DFT-HSE06 gives the (110) face of altaite (PbTe) (d_slab = 11.5 Å) an ionisation energy of 4.70 eV. As measured, PbTe (Fm-3m) has an ionisation energy of 5 eV (photoemission threshold).

DFT-HSE06 gives the (11-20) B2NP surface [R3m, rhombohedral] (d_slab = 7.2 Å) an ionisation energy of 5.46 eV.

PBE+D3(BJ) gives a sheet of Bi4Sb2Te9 [C2/m] (2 layers) an ionisation energy of 4.86 eV.

AM05 gives the (11-20) Al5P2As3 surface [R3m, rhombohedral] (d_slab = 8.0 Å) an ionisation energy of 5.35 eV.

DFT-PBE predicts that the (101) CaCdF4 surface [P4/mmm, tetragonal] (d_slab = 12.7 Å) has an ionisation energy of 8.00 eV.

DFT-HSE06 gives the (11-20) surface of delafossite YCuO2 [R-3m] (7.0 Å film) an ionisation energy of 4.83 eV.

DFT-r2SCAN predicts that the (100) surface of chalcostibite CuSbS2 [Pnma] (6.0 Å film) has an ionisation energy of 5.06 eV. Measurements on CuSbS2 (Pnma) find an ionisation energy of 4.98 eV (thermally treated, after in vacuo surface cleaning, residual Na and oxide, XPS).

optB88-vdW gives the (11-20) Ga2NP surface [R3m, rhombohedral] (d_slab = 7.0 Å) an ionisation energy of 5.52 eV.

DFT-PBEsol predicts that the (001) beta-PtI2 surface (d_slab = 10.2 Å) has an ionisation energy of 5.74 eV.

HSE06@PBE gives a (100)-oriented slab of CsCNS (roughly 8 angstroms thick) an ionisation energy of 6.16 eV.

PBEsol+D3 predicts that the (11-20) In2AlPAs2 surface [P3m1, trigonal] (d_slab = 4.2 Å) has an ionisation energy of 5.39 eV.

PBE+D3(BJ) gives a (100)-oriented slab of Mg4ZnO5 (≈13-Å-thick layer, film plane {211} in the underlying cubic frame) an ionisation energy of 4.27 eV.

DFT (LDA) gives the (110) Sc3InAlN5 surface [I4mm, tetragonal] (d_slab = 8.8 Å) an ionisation energy of 4.12 eV.

DFT (LDA) predicts that the (11-20) surface of ZrSiC2 [R3m] (9.9 Å film) has an ionisation energy of 3.88 eV.

WC predicts that the (010) Mg2Hg2ZnTe5 surface [Cm, monoclinic] (d_slab = 9.0 Å) has an ionisation energy of 5.33 eV.

DFT-PBE gives the (11-20) ZnGeN2 surface [R3m, rhombohedral] (d_slab = 6.4 Å) an ionisation energy of 5.62 eV.

DFT-PBEsol predicts that the (110) RbKCl2 surface [P4/mmm, tetragonal] (d_slab = 6.3 Å) has an ionisation energy of 6.01 eV.

DFT (LDA) predicts that the (11-20) ScAlO3 surface [R3c, rhombohedral] (d_slab = 5.1 Å) has an ionisation energy of 6.79 eV.

HSE06@PBE gives a 2D sheet of MoSSe [P6_3mc, hexagonal] (N = 3 layers) (remark: doubtful) an ionisation energy of 6.01 eV.

DFT (LDA) gives a sheet of Bi2OS2 an ionisation energy of 5.21 eV.

DFT (LDA) predicts that a 2D sheet of ScCl3 [R-3, rhombohedral] (N = 2 layers) has an ionisation energy of 8.30 eV.

revTPSS gives the (110) MgCO3 surface [Pnma, orthorhombic] (d_slab = 7.0 Å) an ionisation energy of 6.50 eV.

DFT-PBEsol predicts that the (10-10) wurtzite BeO surface [P6_3mc, hexagonal] (d_slab = 7.0 Å) has an ionisation energy of 7.08 eV.

PBEsol+D3(BJ) predicts that a 2D sheet of InGaSe2 [P-3m1, trigonal] (thickness 1 layer) (remark: doubtful) has an ionisation energy of 5.84 eV.